Calculated properties

crystal & system & theory & remark & result \\
\hline
O-substituted GaN (P63mc, N-site dopant fraction 6.25%, dopant concentration 2.7×10²¹ cm⁻³) & neutral dopants in a periodic supercell, undoped r2SCAN lattice parameters, without SOC & HSE06 on r2SCAN geometries & not checked against measurements & Fermi level above the conduction band edge (undoped host with as many electrons in jellium) 1.992 eV \\
R3m InGaZnO$_{4}$ with F substituted for 1.56% of the O atoms (7.7×10²⁰ cm⁻³) & crystal with Ga and Zn in separate layers, periodic array of neutral dopants, site beside 1 Ga and 3 Zn, at the undoped r2SCAN lattice, site symmetry 3m, no spin-orbit coupling & r2SCAN & not checked against measurements; another form is close in energy, and other methods may prefer it & Fermi level above the conduction band edge 0.995 eV \\
ZnO (P63mc) with Hf on 6.25% of the Zn sites (2.6×10²¹ cm⁻³) & periodic array of neutral dopants, at the undoped r2SCAN lattice, no spin-orbit coupling & r2SCAN & not checked against measurements & Fermi level above the conduction band edge 2.329 eV \\
3C-SiC:As (F-43m, [As] = 3.0×10²¹ cm⁻³, 6.25% of Si sites) & neutral dopants in a periodic supercell, undoped r2SCAN lattice parameters, without SOC & TASK on r2SCAN geometries & not checked against measurements & Fermi level above the conduction band edge 0.998 eV \\